According to MACE-MPA-0 (machine-learned potential), La2Co2BC3 (P1) has a formation enthalpy of -0.35 eV per atom.

At the SevenNet-0 (machine-learned potential) level, Mg2Zn3S5 (I-4m2) shows a formation enthalpy of -1.04 eV per atom.

According to rev-vdW-DF2, Sr2CaYMg8Pt4 (Cm) (remark: doubtful: it includes the strain energy of another functional's geometry) has a formation enthalpy of -0.60 eV per atom.

At the SCAN+rVV10 level, Nb5Se4 (I4/m) (remark: doubtful: it includes the strain energy of another functional's geometry) shows a formation enthalpy of -0.77 eV per atom.

According to DFT-PBEsol, helvine (Be3Mn4Si3O12S) (remark: not the ground state) has a formation enthalpy of -2.25 eV per atom.

According to SOGGA, Sr3CaZn2 (P4mm) (remark: doubtful: it includes the strain energy of another functional's geometry) has a formation enthalpy of -0.07 eV per atom.

At the PET-OMat-S+D3(BJ) (machine-learned potential) level, Rb2SnBr2Cl4 (I4/mmm) shows a formation enthalpy of -1.71 eV per atom.

At the PBEsol+D3(BJ) level, MgCd2STe2 (Cm) (remark: doubtful: it includes the strain energy of another functional's geometry) shows a formation enthalpy of -0.55 eV per atom.

At the PET-MAD-S 1.6 (machine-learned potential) level, Mg2B (P-3m1) shows a formation enthalpy of -0.09 eV per atom.

According to DFT-PBEsol, Sr3CaMgIn3 (R3m) has a formation enthalpy of -0.38 eV per atom.

According to DFT (LDA), CaMg5Y4 (P4/mmm) (remark: doubtful: it includes the strain energy of another functional's geometry) has a formation enthalpy of -0.07 eV per atom.

At the r2SCAN-L level, MnFe2Co9 (P4/mmm) (remark: doubtful: it includes the strain energy of another functional's geometry) shows a formation enthalpy of 0.03 eV per atom.

According to r2SCAN+SOC, Pd4Cu3Sn2 (C2/m) (remark: doubtful: it includes the strain energy of another functional's geometry) has a formation enthalpy of -0.32 eV per atom.

At the SevenNet-0 (machine-learned potential) level, Mo5Ir4Ni (P4/mmm) shows a formation enthalpy of -0.29 eV per atom.

According to DFT-HSE06, BeLa3LuS7 (P63) (remark: doubtful: it includes the strain energy of another functional's geometry) has a formation enthalpy of -2.09 eV per atom.

At the DFT-r2SCAN level, Sr4Mn3ReSi4 (I-42m) shows a formation enthalpy of -0.38 eV per atom.